Calculated properties

[harmonic transition-state theory on optB88-vdW//rev-vdW-DF2] MoSi₂(10-11) surface reaction SiHF* → SiH* + F* (hexagonal crystal structure, Si-terminated slab) (remark: the same calculation in rev-vdW-DF2 missed its lab check on barriers): log10 of the rate constant of the forward reaction in s⁻¹ at 200 °C = 7.7, log10 of the rate constant of the forward reaction in s⁻¹ at 300 °C = 8.5, log10 of the rate constant of the forward reaction in s⁻¹ at 400 °C = 9.0, lg(k_rev/s⁻¹) at 300 °C, site-normalised, unit coverages = 7.7
[harmonic transition-state theory on RPBE//rev-vdW-DF2] MoO(NH)Cl₄(a) + H(a) → MoO(NH)Cl₃(a) + HCl(a) step on a β-Mo₂N(001) slab with both Mo and N in the terminating layer (remark: a much lower path may exist; only an estimate, as no saddle converged; further bonds break past the saddle): log₁₀(k1/s⁻¹), forward step, per site with θ = 1 for each adsorbed reactant, T = 200 °C = -11.7, log₁₀(k1/s⁻¹), forward step, per site with θ = 1 for each adsorbed reactant, T = 300 °C = -7.2, log₁₀(k1/s⁻¹), forward step, per site with θ = 1 for each adsorbed reactant, T = 400 °C = -4.1, lg(k_rev/s⁻¹) at 300 °C, site-normalised, unit coverages = -18.6
[harmonic transition-state theory on optB88-vdW//rev-vdW-DF2] the reaction SiCl* → Cl* + Si* on Si-terminated TaSi2(10-12) (remark: the same calculation in rev-vdW-DF2 missed its lab check on barriers; DFT didn't follow the whole path): log10 of the rate constant of the forward reaction in s⁻¹ at 200 °C = 4.9, log10 of the rate constant of the forward reaction in s⁻¹ at 300 °C = 6.2, log10 of the rate constant of the forward reaction in s⁻¹ at 400 °C = 7.1, lg(k_rev/s⁻¹) at 300 °C, site-normalised, unit coverages = 5.3
[harmonic transition-state theory on rev-vdW-DF2] dissociation of adsorbed HCOO into adsorbed CO₂ and H on Ru(10-15) (remark: this method missed its lab check on barriers): log10 of the rate constant of the forward reaction in s⁻¹ at 200 °C = 2.6, log10 of the rate constant of the forward reaction in s⁻¹ at 300 °C = 4.4, log10 of the rate constant of the forward reaction in s⁻¹ at 400 °C = 5.6, lg(k_rev/s⁻¹) at 300 °C, site-normalised, unit coverages = 4.3
[harmonic transition-state theory on optB88-vdW//rev-vdW-DF2] the reaction CHCHCHCHCCH* → CHCHCH* + CHCCH* on Si-terminated PtSi(011) (axes b < a < c) (remark: the same calculation in rev-vdW-DF2 missed its lab check on barriers): log10 of the rate constant of the forward reaction in s⁻¹ at 200 °C = -2.2, log10 of the rate constant of the forward reaction in s⁻¹ at 300 °C = 0.5, log10 of the rate constant of the forward reaction in s⁻¹ at 400 °C = 2.4, lg(k_rev/s⁻¹) at 300 °C, site-normalised, unit coverages = 1.0
[harmonic transition-state theory on RPBE//rev-vdW-DF2] C6* chain scission to CCCC* and C2* on Rh(211), chain-C6: a chain of bare carbon atoms: log10 of the rate constant of the forward reaction in s⁻¹ at 200 °C = 3.3, log10 of the rate constant of the forward reaction in s⁻¹ at 300 °C = 5.1, log10 of the rate constant of the forward reaction in s⁻¹ at 400 °C = 6.4, lg(k_rev/s⁻¹) at 300 °C, site-normalised, unit coverages = -1.8
[harmonic transition-state theory on RPBE//rev-vdW-DF2] dissociation of adsorbed C₂H₂ into 2 adsorbed CH on the Al-terminated Al₃Ti(110) surface: log10 of the rate constant of the forward reaction in s⁻¹ at 200 °C = 5.9, log10 of the rate constant of the forward reaction in s⁻¹ at 300 °C = 7.2, log10 of the rate constant of the forward reaction in s⁻¹ at 400 °C = 8.2, lg(k_rev/s⁻¹) at 300 °C, site-normalised, unit coverages = 8.9, log10 of the fraction of gas-phase collisions with the surface that lead to reaction at 300 °C = 0.0
[harmonic transition-state theory on optB88-vdW//rev-vdW-DF2] C–H activation step 1,3-CHD(ad) → c-CH₂CHCHCHCHCH(ad) + H(ad) on cobalt (0001), chd: 1,3-cyclohexadiene (remark: the same calculation in rev-vdW-DF2 missed its lab check on barriers): log10 of the rate constant of the forward reaction in s⁻¹ at 200 °C = 11.8, log10 of the rate constant of the forward reaction in s⁻¹ at 300 °C = 12.0, log10 of the rate constant of the forward reaction in s⁻¹ at 400 °C = 12.2, lg(k_rev/s⁻¹) at 300 °C, site-normalised, unit coverages = 6.9, log10 of the fraction of gas-phase collisions with the surface that lead to reaction at 300 °C = 0.0